Task: estimate the DFT (PBEsol) result for Lu6MoSb2 (P-62m) (r2SCAN structure) (remark: without dispersion, so weakly bound layers or chains may lie too far apart).
Answer: v$_F$ (Fermi-surface average) 2.28 ×10⁵ m/s

Q: What does r2SCAN+SOC give for La1 Pd1 Sb1 (No. 194) (relaxed using the r2SCAN functional) (remark: without dispersion, so weakly bound layers or chains may lie too far apart)?
A: The v$_F$ (Fermi-surface average) is 3.82 ×10⁵ m/s.

Task: estimate the r2SCAN+SOC result for Lu1 Pt2 Si1 (No. 62) (DFT structure at the r2SCAN level, a axis longest and c shortest).
Answer: v$_F$ (Fermi-surface average) 4.20 ×10⁵ m/s

Task: estimate the HSE06 hybrid DFT result for cubic rhenium(VI) oxide (relaxed using the r2SCAN functional).
Answer: v$_F$ (Fermi-surface average) 10.7 ×10⁵ m/s

Task: estimate the DFT (PBEsol) result for Al2 N1 Nb3 (No. 213) (relaxed using the r2SCAN functional).
Answer: v$_F$ (Fermi-surface average) 2.57 ×10⁵ m/s

Q: What does LAK give for B3 V2 (No. 63) (structure optimized with r2SCAN, axes chosen so that b > a > c)?
A: The v$_F$ (Fermi-surface average) is 4.42 ×10⁵ m/s.

Q: What does LAK give for C14 Cu$_2$Cd (relaxed using the r2SCAN functional)?
A: The v$_F$ (Fermi-surface average) is 9.28 ×10⁵ m/s.

Q: What does r2SCAN+SOC give for Zr$_2$InN MAX phase (relaxed using the r2SCAN functional)?
A: The v$_F$ (Fermi-surface average) is 5.05 ×10⁵ m/s.

Task: estimate the r2SCAN+SOC result for Au2 Be1 (No. 139) (relaxed using the r2SCAN functional).
Answer: v$_F$ (Fermi-surface average) 12.6 ×10⁵ m/s

Task: estimate the r2SCAN+SOC result for potarite (PdHg) (P4/mmm) (r2SCAN structure).
Answer: v$_F$ (Fermi-surface average) 11.1 ×10⁵ m/s

Q: What does r2SCAN+SOC give for Ag1 Cu1 O2 (No. 12) (r2SCAN-optimized geometry with lattice parameters b < c < a) (remark: its Fermi surface is small, so slight doping could change this greatly; it has a gap, or nearly one, in some functional, so may be no metal; the lattice has imaginary phonons at 295 K in one or more functionals)?
A: The v$_F$ (Fermi-surface average) is 1.48 ×10⁵ m/s.

Task: estimate the DFT (PBEsol) result for Pd5TlP (P4/mmm) (r2SCAN structure).
Answer: v$_F$ (Fermi-surface average) 6.81 ×10⁵ m/s

Task: estimate the DFT (PBEsol) result for Cu4 K1 Sb2 (No. 166) (relaxed using the r2SCAN functional).
Answer: v$_F$ (Fermi-surface average) 8.08 ×10⁵ m/s

Task: estimate the HSE06 hybrid DFT result for Hg2 In2 Sr1 (No. 139) (relaxed using the r2SCAN functional).
Answer: v$_F$ (Fermi-surface average) 10.8 ×10⁵ m/s

Task: estimate the r2SCAN+SOC result for Ge2 Ni1 Y1 (No. 63) (r2SCAN-optimized geometry with lattice parameters a < c < b).
Answer: v$_F$ (Fermi-surface average) 6.33 ×10⁵ m/s

Task: estimate the r2SCAN+SOC result for P1 V1 Zr1 (No. 62) (r2SCAN-relaxed structure, b < a < c).
Answer: v$_F$ (Fermi-surface average) 3.31 ×10⁵ m/s

Q: What does r2SCAN meta-GGA give for P1 Ti2 (No. 189) (relaxed using the r2SCAN functional)?
A: The v$_F$ (Fermi-surface average) is 2.13 ×10⁵ m/s.

Task: estimate the LAK result for Ba1 Ru3 Sn6 (No. 63) (structure optimized with r2SCAN, axes chosen so that b > a > c).
Answer: v$_F$ (Fermi-surface average) 4.27 ×10⁵ m/s

Q: What does r2SCAN+SOC give for Pb1 Sr1 (No. 63) (structure optimized with r2SCAN, axes chosen so that b > a > c)?
A: The v$_F$ (Fermi-surface average) is 5.53 ×10⁵ m/s.

Q: What does r2SCAN meta-GGA give for Hg3 Zr1 (No. 221) (relaxed using the r2SCAN functional) (remark: the lattice has imaginary phonons at 295 K in one or more functionals)?
A: The v$_F$ (Fermi-surface average) is 5.23 ×10⁵ m/s.

Q: What does r2SCAN+SOC give for Cu1 In1 Y1 (No. 189) (relaxed using the r2SCAN functional)?
A: The v$_F$ (Fermi-surface average) is 5.62 ×10⁵ m/s.

Task: estimate the DFT (PBEsol) result for In1 Lu1 Rh1 (No. 62) (r2SCAN-relaxed structure, b < a < c).
Answer: v$_F$ (Fermi-surface average) 5.09 ×10⁵ m/s

Task: estimate the DFT (PBEsol) result for rock-salt yttrium monoselenide (No. 225) (relaxed using the r2SCAN functional) (remark: the lattice has imaginary phonons at 295 K in one or more functionals).
Answer: v$_F$ (Fermi-surface average) 8.75 ×10⁵ m/s

Task: estimate the DFT (PBEsol) result for Ag1 Hf2 (No. 139) (relaxed using the r2SCAN functional).
Answer: v$_F$ (Fermi-surface average) 5.21 ×10⁵ m/s